Relaxed structures from a DFT study of Sb on As's site at the Ga core of the perfect 60° dislocation in GaAs (F-43m)

They can include metastable forms and reference structures, such as a clean host or a free molecule. Learned potentials proposed many of the starting structures, and made any amorphous part.

The defect in the dipole's cell (As287Ga288Sb), relaxed in r2SCAN:
576
Lattice="18.9511 -19.7375 -0.8986 22.6495 19.7375 0.508 0 0 16.0337" pbc="T T T"
As 24.826 -0.438 -0.229
As 23.017 -3.71 0.013
Ga 18.337 -2.884 -0.001
Ga 25.323 -2.873 0.015
Ga 23.182 -6.173 0.142
As 16.101 -3.757 0.086
As 20.647 -16.858 0.211
Ga 23.027 -16.025 0.207
As 23.19 -13.558 0.237
As 25.606 -10.276 0.231
Ga 20.929 -9.453 0.223
As 20.875 -6.993 0.164
As 27.958 -6.922 0.207
Ga 16.27 -6.196 0.224
As 30.336 -3.435 0.19
Ga 16.125 -16.033 0.269
As 16.277 -13.58 0.328
Ga 25.554 -12.767 0.252
Ga 18.582 -12.74 0.267
As 18.625 -10.285 0.268
Ga 27.951 -9.441 0.271
Ga 30.298 -5.992 0.273
Ga 14.072 -9.48 0.387
As 14.014 -7.058 0.391
Ga 11.647 -3.02 0.417
As 11.139 -0.646 0.382
As 11.789 -10.287 0.512
Ga 32.875 -2.737 0.495
Ga 9.477 -6.368 0.622
As 7.165 -7.048 0.726
As 9.472 -3.986 0.745
As 40.426 -0.434 0.665
As 33.501 -0.315 0.739
Ga 35.912 0.451 0.695
As 36.462 2.872 0.839
Ga 5.179 -2.846 0.877
Ga 1.198 0.444 1.049
Ga 32.139 3.972 1.009
Ga 34.446 7.046 0.962
As 5.711 -0.433 1.074
Ga 8.136 0.333 1.067
As 8.823 2.744 1.139
As 29.904 3.112 1.145
As 32.133 6.36 1.061
Ga 27.566 7.078 1.241
Ga 29.821 10.282 1.165
Ga 11.357 3.449 1.265
As 11.314 6.001 1.25
Ga 13.65 6.922 1.327
As 13.653 9.445 1.276
As 27.53 9.497 1.258
Ga 15.997 10.276 1.349
Ga 23.099 10.332 1.349
Ga 25.352 13.614 1.341
Ga 25.446 3.739 1.413
As 18.384 6.117 1.408
As 25.319 6.185 1.354
Ga 20.716 6.845 1.407
Sb 20.669 9.441 1.377
As 16.058 12.763 1.355
As 23.052 12.775 1.381
Ga 18.418 13.559 1.397
As 25.513 16.059 1.421
As 14.44 -0.555 1.542
As 16.238 2.815 1.462
As 23.213 2.851 1.504
Ga 18.537 3.659 1.492
As 18.619 16.024 1.459
Ga 20.995 16.866 1.467
Ga 16.669 0.371 1.669
Ga 23.622 0.415 1.732
As 21.365 -0.444 1.751
As 28.275 -0.357 1.774
As 19.521 -3.719 2.026
Ga 21.796 -2.884 1.987
As 26.606 -3.658 2.064
Ga 14.932 -2.936 2.073
Ga 28.949 -2.77 2.122
Ga 30.269 0.906 2.068
Ga 19.539 -16.021 2.223
Ga 22.041 -12.734 2.242
As 22.093 -10.269 2.23
Ga 24.423 -9.454 2.225
As 17.423 -7.014 2.228
As 24.389 -6.978 2.162
Ga 19.7 -6.173 2.16
Ga 26.716 -6.138 2.187
As 17.202 -16.881 2.26
As 19.711 -13.563 2.263
Ga 15.183 -12.728 2.347
As 29.114 -10.319 2.294
Ga 17.486 -9.46 2.277
As 31.473 -6.886 2.309
As 15.202 -10.294 2.376
Ga 12.872 -6.267 2.414
As 12.749 -3.856 2.401
Ga 10.644 -9.52 2.54
Ga 33.85 -6.12 2.457
As 34.013 -3.634 2.506
As 10.615 -7.123 2.599
Ga 36.449 -2.857 2.57
As 36.969 -0.427 2.686
Ga 39.353 0.424 2.678
Ga 6.079 -6.205 2.756
Ga 8.464 -3.094 2.793
Ga 32.571 0.733 2.788
As 6.161 -3.773 2.855
Ga 35.464 3.793 2.863
As 35.541 6.214 2.944
As 2.269 -0.411 3.048
As 33.173 3.088 2.981
As 9.049 -0.726 3.093
Ga 4.649 0.438 3.078
As 5.205 2.865 3.108
Ga 7.653 3.619 3.138
Ga 30.999 7.117 3.089
As 30.97 9.518 3.147
Ga 28.761 3.906 3.166
As 7.759 6.111 3.162
As 28.72 6.313 3.228
Ga 10.138 6.888 3.234
As 12.666 2.702 3.308
Ga 12.482 10.319 3.259
Ga 26.423 10.307 3.293
As 26.432 12.745 3.328
Ga 13.146 0.231 3.424
As 26.599 2.914 3.424
Ga 14.985 3.632 3.424
As 14.876 6.12 3.355
As 21.897 6.124 3.433
Ga 17.205 6.963 3.402
Ga 24.165 7.006 3.359
As 17.144 9.445 3.383
As 24.148 9.459 3.364
As 19.557 12.762 3.42
Ga 21.901 13.568 3.4
Ga 24.433 16.894 3.442
As 19.766 2.85 3.521
Ga 22.049 3.677 3.507
Ga 19.443 10.309 3.487
As 22.096 16.027 3.462
As 17.898 -0.451 3.722
Ga 20.158 0.405 3.714
Ga 27.044 0.497 3.726
As 24.825 -0.437 3.781
As 23.017 -3.71 4.021
Ga 18.337 -2.884 4.008
Ga 25.322 -2.872 4.023
As 16.101 -3.757 4.095
As 20.646 -16.858 4.22
Ga 23.026 -16.025 4.216
As 23.19 -13.558 4.245
As 25.605 -10.276 4.24
Ga 20.928 -9.453 4.231
As 20.875 -6.993 4.172
As 27.957 -6.921 4.215
Ga 16.27 -6.196 4.233
Ga 23.181 -6.173 4.15
As 30.336 -3.434 4.198
Ga 16.125 -16.033 4.277
As 16.278 -13.579 4.336
Ga 25.554 -12.767 4.261
Ga 18.582 -12.74 4.275
As 18.625 -10.285 4.276
Ga 27.95 -9.441 4.279
Ga 30.297 -5.991 4.282
Ga 14.073 -9.48 4.396
As 14.014 -7.058 4.4
Ga 11.647 -3.02 4.426
As 11.139 -0.645 4.392
As 11.789 -10.287 4.521
Ga 32.875 -2.736 4.504
Ga 9.478 -6.368 4.631
As 7.166 -7.048 4.736
As 40.425 -0.432 4.675
As 33.503 -0.315 4.747
Ga 35.914 0.45 4.702
As 9.473 -3.986 4.755
As 36.463 2.872 4.846
Ga 5.171 -2.856 4.885
Ga 32.14 3.972 5.017
Ga 34.446 7.046 4.97
As 5.708 -0.44 5.083
Ga 8.133 0.33 5.075
Ga 1.197 0.445 5.058
As 8.822 2.742 5.147
As 32.134 6.36 5.07
As 29.904 3.112 5.152
Ga 29.83 10.283 5.179
Ga 11.356 3.447 5.274
As 11.312 5.999 5.259
Ga 13.647 6.921 5.336
Ga 27.566 7.075 5.251
As 13.637 9.444 5.292
As 27.543 9.495 5.278
Ga 25.335 13.59 5.349
Ga 25.448 3.743 5.422
As 18.403 6.149 5.419
As 25.316 6.188 5.362
Ga 20.707 6.98 5.414
As 20.668 9.445 5.418
Ga 15.973 10.272 5.372
Ga 22.975 10.286 5.36
As 23.029 12.741 5.392
As 16.057 12.764 5.368
Ga 18.413 13.584 5.42
As 25.504 16.042 5.429
As 16.252 2.833 5.471
As 23.219 2.845 5.523
Ga 18.555 3.682 5.5
As 18.614 16.042 5.476
Ga 20.995 16.87 5.477
As 14.446 -0.545 5.551
Ga 16.675 0.384 5.678
Ga 23.624 0.41 5.746
As 21.365 -0.444 5.76
As 28.276 -0.357 5.782
As 19.521 -3.718 6.034
Ga 21.796 -2.884 5.996
As 26.605 -3.658 6.072
Ga 14.935 -2.93 6.081
Ga 28.948 -2.77 6.13
Ga 30.27 0.906 6.076
Ga 19.538 -16.02 6.232
As 22.092 -10.268 6.238
Ga 24.421 -9.454 6.233
As 17.423 -7.014 6.237
As 24.389 -6.978 6.17
Ga 19.7 -6.172 6.169
Ga 26.715 -6.138 6.195
As 17.201 -16.879 6.269
As 19.711 -13.563 6.272
Ga 22.04 -12.734 6.25
As 29.109 -10.32 6.305
Ga 17.487 -9.459 6.285
As 31.471 -6.886 6.318
Ga 15.184 -12.727 6.355
As 15.203 -10.294 6.384
Ga 12.874 -6.264 6.422
As 12.752 -3.852 6.409
Ga 33.848 -6.118 6.465
As 34.011 -3.632 6.516
Ga 10.648 -9.519 6.55
As 10.617 -7.121 6.608
Ga 36.445 -2.847 6.584
As 36.966 -0.42 6.699
Ga 39.351 0.426 6.688
Ga 6.076 -6.207 6.763
Ga 8.462 -3.095 6.801
Ga 32.571 0.733 6.794
As 6.159 -3.775 6.864
Ga 35.465 3.795 6.87
As 33.174 3.088 6.989
As 35.542 6.215 6.952
As 9.048 -0.727 7.102
As 2.27 -0.414 7.055
Ga 4.648 0.437 7.085
As 5.205 2.864 7.116
Ga 7.653 3.619 7.146
Ga 31 7.117 7.098
Ga 28.764 3.904 7.175
As 7.758 6.111 7.171
As 28.722 6.311 7.237
Ga 10.137 6.888 7.242
As 30.976 9.518 7.16
As 12.668 2.704 7.316
Ga 12.473 10.32 7.272
Ga 26.398 10.307 7.288
As 26.428 12.743 7.337
Ga 13.147 0.233 7.433
As 26.601 2.914 7.433
Ga 14.988 3.635 7.432
As 14.877 6.122 7.364
As 21.884 6.159 7.421
Ga 17.204 6.968 7.408
Ga 24.162 7.008 7.37
As 17.175 9.447 7.373
As 24.116 9.457 7.356
Ga 19.506 10.267 7.407
As 19.567 12.735 7.409
Ga 21.898 13.567 7.405
Ga 24.432 16.89 7.449
As 19.767 2.857 7.53
Ga 22.041 3.702 7.503
As 22.096 16.025 7.47
As 17.9 -0.446 7.73
Ga 20.16 0.409 7.722
Ga 27.045 0.498 7.734
As 24.827 -0.438 7.792
As 23.017 -3.71 8.03
Ga 18.338 -2.88 8.016
Ga 25.323 -2.874 8.033
As 16.103 -3.754 8.103
As 20.646 -16.859 8.228
Ga 23.026 -16.026 8.224
As 25.601 -10.276 8.248
Ga 20.929 -9.452 8.24
As 20.875 -6.992 8.181
As 27.955 -6.922 8.223
Ga 16.271 -6.194 8.241
Ga 23.181 -6.173 8.159
As 30.334 -3.433 8.206
Ga 16.125 -16.031 8.286
As 16.278 -13.578 8.345
As 23.189 -13.559 8.254
Ga 25.552 -12.767 8.269
Ga 18.582 -12.739 8.284
As 18.625 -10.284 8.285
Ga 27.944 -9.441 8.288
Ga 30.295 -5.99 8.29
Ga 14.076 -9.479 8.404
As 14.016 -7.057 8.408
Ga 11.647 -3.019 8.434
As 11.139 -0.644 8.399
As 11.794 -10.287 8.529
Ga 32.871 -2.734 8.512
Ga 9.477 -6.368 8.639
As 7.164 -7.048 8.743
As 40.426 -0.433 8.682
Ga 35.909 0.459 8.712
As 9.472 -3.986 8.762
As 33.499 -0.313 8.756
Ga 5.17 -2.856 8.894
As 36.461 2.878 8.856
Ga 32.142 3.971 9.025
Ga 34.448 7.045 8.979
As 5.708 -0.44 9.091
Ga 8.133 0.33 9.084
Ga 1.198 0.443 9.065
As 32.135 6.359 9.078
As 8.823 2.742 9.155
As 29.906 3.11 9.161
Ga 29.819 10.282 9.182
Ga 11.357 3.449 9.282
As 11.313 6.001 9.267
Ga 13.648 6.923 9.343
Ga 27.564 7.076 9.258
As 13.651 9.446 9.292
As 27.527 9.496 9.275
Ga 25.447 3.743 9.43
As 18.405 6.153 9.425
As 25.315 6.189 9.37
Ga 20.712 6.981 9.421
As 20.672 9.443 9.394
Ga 15.996 10.273 9.366
Ga 22.977 10.283 9.368
As 23.027 12.739 9.398
As 16.06 12.763 9.371
Ga 18.42 13.564 9.415
Ga 25.332 13.59 9.358
As 25.503 16.041 9.438
As 16.253 2.834 9.479
As 23.213 2.858 9.521
Ga 18.555 3.686 9.509
As 18.617 16.029 9.476
Ga 20.994 16.868 9.484
As 14.447 -0.544 9.559
Ga 16.676 0.386 9.686
Ga 23.621 0.419 9.75
As 21.365 -0.442 9.768
As 28.276 -0.357 9.791
As 19.522 -3.717 10.043
Ga 21.797 -2.883 10.004
As 26.606 -3.66 10.08
Ga 14.935 -2.929 10.089
Ga 28.949 -2.771 10.14
Ga 30.27 0.905 10.086
Ga 19.538 -16.02 10.24
As 22.092 -10.269 10.247
Ga 24.421 -9.454 10.243
As 17.423 -7.013 10.245
As 24.389 -6.978 10.179
Ga 19.701 -6.171 10.177
Ga 26.716 -6.139 10.204
As 17.202 -16.879 10.277
As 19.711 -13.563 10.28
Ga 22.04 -12.734 10.259
As 29.109 -10.32 10.308
Ga 17.487 -9.459 10.294
As 31.471 -6.885 10.323
Ga 15.184 -12.727 10.364
As 15.204 -10.293 10.394
Ga 12.874 -6.264 10.43
As 12.753 -3.852 10.417
Ga 33.848 -6.118 10.469
As 34.011 -3.632 10.521
Ga 10.647 -9.519 10.555
As 10.617 -7.121 10.615
Ga 36.445 -2.847 10.581
As 36.967 -0.42 10.701
Ga 39.352 0.426 10.694
Ga 6.076 -6.207 10.772
Ga 8.462 -3.095 10.809
Ga 32.572 0.734 10.807
As 6.159 -3.775 10.873
Ga 35.464 3.795 10.882
As 33.174 3.088 10.999
As 35.542 6.215 10.962
As 9.048 -0.727 11.11
As 2.269 -0.414 11.064
Ga 4.648 0.437 11.093
As 5.205 2.864 11.124
Ga 31 7.117 11.105
Ga 7.653 3.619 11.154
Ga 28.763 3.905 11.182
As 7.758 6.111 11.179
As 28.721 6.311 11.243
Ga 10.137 6.888 11.25
As 30.975 9.517 11.159
As 12.668 2.704 11.324
Ga 12.474 10.32 11.27
Ga 26.398 10.307 11.295
As 26.427 12.742 11.345
Ga 13.147 0.233 11.441
As 26.601 2.914 11.439
Ga 14.988 3.636 11.44
As 14.877 6.123 11.371
As 21.884 6.158 11.43
Ga 17.204 6.969 11.414
Ga 24.162 7.008 11.379
As 17.174 9.447 11.377
As 24.116 9.457 11.366
Ga 19.506 10.267 11.381
As 19.567 12.735 11.414
Ga 21.898 13.567 11.411
As 19.767 2.856 11.538
Ga 22.041 3.701 11.508
As 22.095 16.025 11.477
Ga 24.432 16.891 11.457
As 17.9 -0.447 11.738
Ga 20.16 0.409 11.731
Ga 27.045 0.497 11.742
As 24.827 -0.44 11.794
As 23.017 -3.711 12.038
Ga 18.338 -2.881 12.025
Ga 25.324 -2.875 12.039
As 16.102 -3.754 12.111
As 20.646 -16.858 12.235
Ga 23.026 -16.025 12.232
Ga 20.929 -9.453 12.249
As 20.875 -6.993 12.189
As 27.957 -6.922 12.232
Ga 16.27 -6.194 12.249
Ga 23.181 -6.174 12.168
As 30.337 -3.434 12.215
Ga 16.125 -16.033 12.295
As 23.19 -13.558 12.262
Ga 25.554 -12.767 12.277
Ga 18.582 -12.74 12.292
As 18.625 -10.285 12.293
As 25.605 -10.276 12.257
Ga 27.951 -9.441 12.296
Ga 30.298 -5.992 12.298
As 16.278 -13.579 12.354
Ga 14.073 -9.479 12.413
As 14.015 -7.057 12.417
Ga 11.648 -3.019 12.442
As 11.139 -0.644 12.407
As 11.789 -10.286 12.538
Ga 32.875 -2.736 12.52
Ga 9.479 -6.368 12.647
As 40.425 -0.431 12.689
Ga 35.914 0.45 12.72
As 7.167 -7.048 12.75
As 9.473 -3.986 12.77
As 33.504 -0.316 12.765
Ga 5.171 -2.856 12.902
As 36.463 2.872 12.865
Ga 32.14 3.972 13.035
Ga 34.447 7.047 12.988
As 5.708 -0.439 13.099
Ga 8.133 0.33 13.092
Ga 1.197 0.445 13.073
As 32.134 6.36 13.087
As 8.822 2.742 13.163
As 29.904 3.111 13.169
Ga 29.83 10.282 13.184
Ga 11.356 3.448 13.289
As 11.312 6 13.275
Ga 27.566 7.074 13.265
As 13.637 9.444 13.293
As 27.542 9.494 13.272
Ga 25.447 3.741 13.437
As 18.403 6.15 13.431
As 25.316 6.187 13.379
Ga 13.647 6.921 13.351
Ga 20.708 6.979 13.428
As 20.668 9.445 13.369
Ga 15.973 10.273 13.36
Ga 22.975 10.286 13.377
As 23.029 12.741 13.404
As 16.057 12.764 13.376
Ga 18.413 13.584 13.41
Ga 25.335 13.59 13.367
As 25.503 16.042 13.446
As 16.252 2.833 13.488
As 23.219 2.842 13.518
Ga 18.555 3.682 13.518
As 18.614 16.042 13.477
Ga 20.995 16.87 13.49
As 14.446 -0.546 13.567
Ga 16.675 0.384 13.694
As 21.365 -0.445 13.776
As 28.276 -0.358 13.799
Ga 23.625 0.408 13.754
Ga 21.796 -2.885 14.012
As 19.521 -3.719 14.051
As 26.606 -3.659 14.089
Ga 14.935 -2.93 14.098
Ga 28.949 -2.771 14.147
Ga 30.27 0.905 14.093
Ga 19.539 -16.021 14.249
As 24.389 -6.978 14.188
Ga 19.7 -6.173 14.185
Ga 26.716 -6.139 14.212
As 17.202 -16.881 14.286
As 19.711 -13.563 14.289
Ga 22.041 -12.734 14.267
As 22.093 -10.269 14.255
As 29.115 -10.319 14.32
Ga 17.486 -9.46 14.302
Ga 24.423 -9.454 14.251
As 17.423 -7.014 14.254
As 31.473 -6.886 14.333
Ga 15.183 -12.728 14.372
As 15.202 -10.294 14.402
Ga 12.873 -6.265 14.439
As 12.752 -3.852 14.425
Ga 33.85 -6.12 14.477
As 34.013 -3.634 14.531
Ga 10.644 -9.519 14.565
As 10.616 -7.121 14.624
Ga 36.449 -2.856 14.596
As 36.969 -0.427 14.714
Ga 39.353 0.424 14.704
Ga 6.079 -6.205 14.779
Ga 8.463 -3.094 14.817
Ga 32.572 0.733 14.812
As 6.161 -3.774 14.881
Ga 35.464 3.793 14.889
As 33.173 3.088 15.007
As 35.541 6.214 14.97
As 9.048 -0.727 15.119
As 2.269 -0.411 15.071
Ga 4.648 0.438 15.101
As 5.205 2.865 15.132
Ga 30.999 7.118 15.114
Ga 7.654 3.62 15.163
Ga 28.762 3.904 15.191
As 7.759 6.111 15.187
As 30.97 9.518 15.172
As 12.665 2.702 15.332
As 28.72 6.312 15.253
Ga 10.138 6.888 15.259
Ga 12.482 10.319 15.284
Ga 19.441 10.306 15.3
Ga 26.423 10.307 15.289
Ga 13.146 0.231 15.448
As 26.599 2.913 15.448
Ga 14.984 3.632 15.447
As 14.875 6.12 15.379
As 21.895 6.123 15.419
Ga 17.204 6.963 15.42
Ga 24.164 7.005 15.39
As 17.141 9.445 15.365
As 24.15 9.458 15.355
As 26.432 12.744 15.353
As 19.557 12.759 15.404
Ga 21.901 13.567 15.416
As 19.766 2.851 15.547
Ga 22.049 3.676 15.504
As 22.095 16.026 15.484
Ga 24.432 16.893 15.465
As 17.898 -0.451 15.746
Ga 20.158 0.405 15.738
Ga 27.045 0.497 15.75
